Within r²SCAN, NaCaCu2P2 (P-3m1) is found to have a mass density of 3.77 g cm⁻³, an energy relative to competing phases of 11 meV/atom, a cohesive energy per atom of 3.65 eV/atom and a density of states at the Fermi level of 0.19 per eV per atom.
Within r²SCAN, MoZn9 (R-3m) is found to have a mass density of 8.05 g cm⁻³, an energy relative to competing phases of 50 meV/atom, a cohesive energy per atom of 1.87 eV/atom and a density of states at the Fermi level of 0.39 per eV per atom.
Within r²SCAN, Li2MgPdO3 (Pmmn) is found to have a mass density of 4.47 g cm⁻³, an energy relative to competing phases of 38 meV/atom and a cohesive energy per atom of 4.38 eV/atom.
Within r2SCAN+rVV10, BaPdGe (P213) is found to have a mass density of 6.77 g cm⁻³, an energy relative to competing phases of -96 meV/atom, a cohesive energy per atom of 4.40 eV/atom and a density of states at the Fermi level of 0.22 per eV per atom.
AgZn (P4/mmm) was studied in r²SCAN, where its mass density equals 9.28 g cm⁻³, its cohesive energy per atom equals 2.20 eV/atom and its density of states at the Fermi level equals 0.234 per eV per atom.
Cu3Au-type Pt3Sn was studied in r²SCAN, where its mass density equals 17.92 g cm⁻³, its cohesive energy per atom equals 5.47 eV/atom and its density of states at the Fermi level equals 0.30 per eV per atom.
BiSbO2I2 (Pmma) was studied in r2SCAN+D4, where its mass density equals 7.04 g cm⁻³ and its energy relative to competing phases equals 39 meV/atom.
ScOsIr6 (Fm-3m) was studied in PBEsol, where its mass density equals 20.16 g cm⁻³ and its density of states at the Fermi level equals 0.75 per eV per atom.
Within r2SCAN+rVV10, KNa2BN2 (I4/mmm) is found to have a mass density of 2.29 g cm⁻³, an energy relative to competing phases of -37 meV/atom and a cohesive energy per atom of 3.86 eV/atom.
Cs4Au7Sn2 (R-3m) was studied in r²SCAN, where its mass density equals 8.69 g cm⁻³, its energy relative to competing phases equals -45 meV/atom, its cohesive energy per atom equals 2.98 eV/atom and its density of states at the Fermi level equals 0.24 per eV per atom.
TbPb2Bi (P4/mmm) was studied in r2SCAN+rVV10, where its mass density equals 11.27 g cm⁻³, its energy relative to competing phases equals 166 meV/atom and its density of states at the Fermi level equals 0.43 per eV per atom.
Measurements on Pd3Pb2S2 (laflammeite, monoclinic) find a density of 9.41 g/cm³ (natural mineral, calculated from X-ray cell). Within r²SCAN, Pd3Pb2S2 (R-3m) is found to have a mass density of 9.09 g cm⁻³, an energy relative to competing phases of 9 meV/atom, a cohesive energy per atom of 3.89 eV/atom and a density of states at the Fermi level of 0.26 per eV per atom.
Bi2O2Se (I4/mmm) was studied in r2SCAN+D4, where its mass density equals 9.55 g cm⁻³ and its energy relative to competing phases equals -61 meV/atom.
Within r²SCAN, Ca4Ga3Al3O12Te (P-43n) is found to have a mass density of 3.21 g cm⁻³, an energy relative to competing phases of 15 meV/atom and a cohesive energy per atom of 5.58 eV/atom.
Within r²SCAN, KZr2CO2 (P-3m1) is found to have a mass density of 5.29 g cm⁻³, an energy relative to competing phases of 19 meV/atom, a cohesive energy per atom of 6.47 eV/atom and a density of states at the Fermi level of 0.16 per eV per atom.
Al2SnS4 (I4) was studied in r2SCAN+rVV10, where its mass density equals 3.12 g cm⁻³, its energy relative to competing phases equals 46 meV/atom and its cohesive energy per atom equals 4.33 eV/atom.
Within PBEsol, RbPdPb (P21/m) is found to have a mass density of 6.86 g cm⁻³ and a density of states at the Fermi level of 0.29 per eV per atom.
Y2Rh3Ga (R-3m) was studied in r2SCAN+rVV10, where its mass density equals 8.78 g cm⁻³, its energy relative to competing phases equals -21 meV/atom, its cohesive energy per atom equals 5.77 eV/atom and its density of states at the Fermi level equals 0.45 per eV per atom.
Ca4BiO(BO3)3 (Cm) was studied in r²SCAN, where its mass density equals 4.06 g cm⁻³, its energy relative to competing phases equals 12 meV/atom and its cohesive energy per atom equals 6.06 eV/atom.
Measurements on Ag2ZnGeS4 (tetragonal) find a density of 4.6799 g/cm³ (calculated from X-ray lattice parameters). kesterite Ag2ZnGeS4 was studied in r²SCAN, where its mass density equals 4.66 g cm⁻³, its energy relative to competing phases equals -19 meV/atom and its cohesive energy per atom equals 3.35 eV/atom.
Within PBEsol, Pt4Al5Si3 (P-43m) is found to have a mass density of 8.44 g cm⁻³ and a density of states at the Fermi level of 0.35 per eV per atom.
Within HSE06, BaPb3Ti4O12 (I4mm) is found to have a mass density of 6.93 g cm⁻³ and an energy relative to competing phases of 10 meV/atom.
Experimentally, Li2CO3 (C2/c) has a density of 2.11 g/cm³ (monoclinic, 298 K). Within r²SCAN, zabuyelite (Li2CO3) is found to have a mass density of 2.12 g cm⁻³, an energy relative to competing phases of -230 meV/atom and a cohesive energy per atom of 5.24 eV/atom.
Hf3Rh4 (R-3) was studied in r²SCAN, where its mass density equals 13.51 g cm⁻³, its energy relative to competing phases equals 11 meV/atom, its cohesive energy per atom equals 6.77 eV/atom and its density of states at the Fermi level equals 0.59 per eV per atom.
Within r2SCAN+rVV10, RbBF4 (I41/amd) is found to have a mass density of 2.93 g cm⁻³, an energy relative to competing phases of 50 meV/atom and a cohesive energy per atom of 5.02 eV/atom.
K2Li3InO4 (P-1) was studied in r²SCAN, where its mass density equals 3.45 g cm⁻³, its energy relative to competing phases equals 21 meV/atom and its cohesive energy per atom equals 3.80 eV/atom.
NbSCl (R3m) was studied in r2SCAN+D4, where its mass density equals 4.52 g cm⁻³ and its energy relative to competing phases equals 62 meV/atom.
NaVMoO6 (P21/m) was studied in r²SCAN, where its mass density equals 3.78 g cm⁻³, its energy relative to competing phases equals -7 meV/atom and its cohesive energy per atom equals 5.48 eV/atom.
Within r²SCAN, CsGeH3 (R3m) is found to have a mass density of 3.45 g cm⁻³, an energy relative to competing phases of 15 meV/atom and a cohesive energy per atom of 2.51 eV/atom.
K2GeP2 (Ibam) was studied in r2SCAN+rVV10, where its mass density equals 2.54 g cm⁻³, its energy relative to competing phases equals -27 meV/atom and its cohesive energy per atom equals 3.09 eV/atom.
Experiment gives GeAsSe (Pnna) a density of 5.03 g/cm³ (X-ray density, X-ray diffraction). GeAsSe (Pnna) was studied in r2SCAN+rVV10, where its mass density equals 4.88 g cm⁻³, its energy relative to competing phases equals -23 meV/atom and its cohesive energy per atom equals 3.48 eV/atom.
Ti3InC2 (R3m) was studied in PBEsol, where its mass density equals 5.97 g cm⁻³ and its density of states at the Fermi level equals 0.24 per eV per atom.